First-principles data

zinc-blende GaBi (F-43m) was studied in DFT-PBE, where its unit-cell parameter a equals 6.452 Å.
Br3 Cs1 Zr1 (P6₃/mmc) was studied in DFT-PBEsol, where its unit-cell parameter a equals 7.957 Å, its lattice constant c equals 5.730 Å, its density ρ equals 4.903 g/cm³, its average distance from each atom to its closest neighbor equals 2.938 Å and its shortest nearest-neighbor distance equals 2.765 Å.
Nb1 O5 Ta1 (Pmc2₁) was studied in DFT-PBE, where its unit-cell parameter a equals 3.594 Å, its unit cell dimension b equals 5.742 Å, its lattice constant c equals 12.06 Å, its density ρ equals 4.721 g/cm³, its average distance from each atom to its closest neighbor equals 1.858 Å and its average nearest-neighbor distance around Ta (CN = 5) equals 1.942 Å.
TaGe₂ (tantalum digermanide) (P3₂12) was studied in DFT-PBE, where its unit-cell parameter a equals 5.002 Å and its lattice constant c equals 6.811 Å.
La2Hf3CN4 (R-3m) was studied in DFT-PBEsol, where its unit-cell parameter a equals 3.304 Å and its lattice constant c equals 43.10 Å.
Within DFT-r2SCAN, Ba incorporated on the Y sublattice (BaY) (site 2 of 2) in In1 N4 Sc1 Y2 (Cm) (Ba doping level: 12.5%) is found to have a unit-cell parameter a of 11.19 Å, a unit cell dimension b of 3.373 Å, a lattice constant c of 5.925 Å, an average distance from the dopant site to its 6 nearest neighbors of 2.616 Å and a relative change in volume per atom of 3.461 %.
Within DFT-PBEsol, N incorporated on the O sublattice (NO) (1-fold site) in CdSeO₃ (cadmium selenite) (Pnma) (N doping level: 8.33%) is found to have a unit-cell parameter a of 6.291 Å, a unit cell dimension b of 8.114 Å, a lattice constant c of 5.334 Å, a mean distance between the dopant and the closest atom of 1.754 Å and a relative change in volume per atom of 0.771 %.
Cu2 Ge2 La1 (I4/mmm) was studied in DFT-r2SCAN, where its unit-cell parameter a equals 4.218 Å and its lattice constant c equals 10.16 Å. Experimentally, it has a = 4.265, c = 10.17 Å (CeAl2Ga2 type).
Within DFT-PBE, Pt1 Se1 Te1 (P3m1) is found to have a unit-cell parameter a of 3.952 Å, a lattice constant c of 5.242 Å, a density ρ of 9.407 g/cm³, an average distance from each atom to its closest neighbor of 2.628 Å and a shortest nearest-neighbor distance of 2.606 Å.
Within DFT-PBEsol, Fe incorporated on the Pt sublattice (FePt) (next to 4 Co, 4 Ni and 4 Pt) in Co1 Mn1 Ni3 Pt3 (P4mm) (Fe doping level: 16.7%) is found to have a unit-cell parameter a of 3.721 Å, a lattice constant c of 7.141 Å, an average distance from the dopant site to its 12 nearest neighbors of 2.588 Å and a relative change in volume per atom of -1.783 %.
Within DFT-PBE, O8 Pb1 Sn3 (Cmmm) is found to have a unit-cell parameter a of 6.899 Å, a unit cell dimension b of 6.924 Å and a lattice constant c of 6.580 Å.
Sb incorporated on the S sublattice (SbS) (site 1 of 4) in Mo3 S8 Ta1 (Imm2) (Sb doping level: 6.25%) was studied in PBE+D3(BJ), where its unit-cell parameter a equals 3.204 Å, its unit cell dimension b equals 23.95 Å, its lattice constant c equals 5.559 Å, its average distance from the dopant site to its 3 nearest neighbors equals 2.761 Å and its relative change in volume per atom equals 1.133 %.
As substituting for Se in trigonal Se (P3221) (1 in 27) was studied in PBE+D3(BJ), where its unit-cell parameter a equals 4.069 Å, its lattice constant c equals 5.082 Å, its average distance from the dopant site to its 2 nearest neighbors equals 2.469 Å and its relative change in volume per atom equals -2.457 %.
Within DFT-PBEsol, Fe3Co5Pt8 (Amm2) is found to have a unit-cell parameter a of 2.663 Å, a unit cell dimension b of 5.345 Å and a lattice constant c of 29.51 Å.
In incorporated on the Ge sublattice (InGe) (site 3 of 3) in Ge3 N8 Si3 (Pm) (1 out of 6) was studied in DFT-PBEsol, where its unit-cell parameter a equals 7.914 Å, its unit cell dimension b equals 3.017 Å, its lattice constant c equals 7.917 Å, its average distance from the dopant site to its 4 nearest neighbors equals 2.019 Å and its relative change in volume per atom equals 3.377 %.
Within DFT-PBEsol, InAlO3 (P63/mmc) is found to have a unit-cell parameter a of 3.252 Å, a lattice constant c of 11.88 Å, a density ρ of 5.792 g/cm³, an average distance from each atom to its closest neighbor of 1.939 Å and a shortest nearest-neighbor distance of 1.877 Å.